Crystal  Symmetry  Case  Method  Remark  Surface energy [J/m²]
Ti2Ta2Zn  Fmmm, #69  (010)-oriented surface, film thickness 8.7 Å  DFT-PBEsol  -  2.0
LiRhSe2  P-3m1, #164  (10-10)-oriented surface, film thickness 16.3 Å  MS2  doubtful: it includes the strain energy of another functional's geometry  0.9
Hf3SiN  Cmcm, #63  (110)-oriented surface, film thickness 6.4 Å  PET-MAD-S 1.6 (machine-learned potential)  -  2.4
Al6AsSb5  C2  (100) surface, 19.3 Å film  PET-MAD-S 1.6 (machine-learned potential)  -  0.6
V3C2  R-3c, #167  (0001)-oriented surface, film thickness 4.6 Å  DFT-r2SCAN  -  3.3
Nb2B3  Cmcm  (001) surface, 9.3 Å film  r²SCAN+SOC  doubtful: it includes the strain energy of another functional's geometry  3.1
Mg2TaPt3  P4/mmm, #123  (110)-oriented surface, film thickness 8.1 Å  DFT (LDA)  doubtful: it includes the strain energy of another functional's geometry  2.1
La2PdGa10  I4/mmm, #139  (101)-oriented surface, film thickness 8.6 Å  DFT-r2SCAN  -  0.9
NbAuAl  P-6m2  (11-20) surface, 6.6 Å film  SevenNet-l3i5 (machine-learned potential)  -  1.2
VCo2Ni  R-3m  (0001) surface, 12.0 Å film  DFT-r2SCAN  doubtful  2.7
Y4AgZn  P4/mmm  (110) surface, 7.5 Å film  r²SCAN+D3(BJ)-ATM  -  1.1
LaAuAs  P3m1, #156  (11-20)-oriented surface, film thickness 8.8 Å  DFT-HSE06  doubtful: it includes the strain energy of another functional's geometry  0.8
V2Pd3  Cmcm, #63  (110)-oriented surface, film thickness 8.9 Å  DFT-PBEsol  doubtful: a missing or small moment may come from starting with too little spin, or none  2.5
Ta2VFe  P4/mmm  (110) surface, 8.7 Å film  DFT (LDA)  doubtful: it includes the strain energy of another functional's geometry  3.0
potassium hexafluoroiridate(V)  R-3m, #166  (11-20)-oriented surface, film thickness 11.4 Å  DFT-PBEsol  -  0.1
Nb3Si2  P4/mbm  (100) surface, 13.4 Å film  DFT-HSE06  doubtful: it includes the strain energy of another functional's geometry  2.7
Sc2HfIn3  P4/mmm, #123  (101)-oriented surface, film thickness 6.1 Å  r²SCAN+D3(BJ)-ATM  -  1.6
MoCr2  P63/mmc  (10-10) surface, 4.1 Å film  DFT-PBEsol  -  3.4
NiAlNO  P4/nmm, #129  (101)-oriented surface, film thickness 9.4 Å  HSE12s  doubtful: it includes the strain energy of another functional's geometry  0.8
Y3C  Immm, #71  (010)-oriented surface, film thickness 9.9 Å  DFT-r2SCAN  -  0.8
NiAl  P3m1  (11-20) surface, 5.4 Å film  DFT-PBEsol  -  1.8
SrCaAuAl  Amm2, #38  (110)-oriented surface, film thickness 9.4 Å  DFT-HSE06  doubtful: it includes the strain energy of another functional's geometry  0.6
MgPtAs  F-43m, #216  (110)-oriented surface, film thickness 10.7 Å  DFT-r2SCAN  -  0.9
YPt2Cu2  I4/mmm, #139  (100)-oriented surface, film thickness 5.6 Å  MACE-MPA-0 (machine-learned potential)  -  1.4